Q: What does HSE give for an O vacancy plus F close to the interface between monoclinic-phase HfO2(001) and amorphous SiO2 (0.2 Å from interface 1 in m-HfO2) (remark: one site in one model; the defect moves or rebonds away from this site; includes a wider rearrangement of the stack; its depth differs with its charge; not checked against measurements)?
A: The binding energy (positive if bound) relative to interstitial F 4.7 Å into the amorphous SiO2 (Fermi level at the VBM of monoclinic HfO2) is 1.29 eV, the binding energy (positive if bound) relative to interstitial F 4.7 Å into the amorphous SiO2 (Fermi level at mid-gap of monoclinic HfO2) is 1.29 eV and the binding energy (positive if bound) relative to interstitial F 4.7 Å into the amorphous SiO2 (Fermi level at the CBM of monoclinic HfO2) is 1.10 eV.